First-principles data

According to DFT (PBEsol), Y3ScO6 (No. 146) has an average electron effective mass of 0.65 mₑ.
According to SCAN, Ga3AlB2N6 (No. 156) has a calculated energy gap of 0.00 eV.